- fluorinated wurtzite ZnO(10-10), with 11.9 F per nm², surface Zn atom (bonded to 2 F and 3 O; 1.3 Å below the adsorbate-free surface's top heavy atom) beside reacted XeF2 (split into FXe (on O) and F (on Zn)), coverage 0.75 per nm²: PBEsol ΔSCF on r2SCAN+rVV10 geometries (remark: its lab check passed, but had no case like this; the surface is metastable, as it has a lower form; its calibration, in a metal, may not carry over; other products may be lower) Zn 2p3/2 core-level binding energy (CLBE, from the surface's pre-adsorption vacuum level, aligned to one measured peak) 1028.13 eV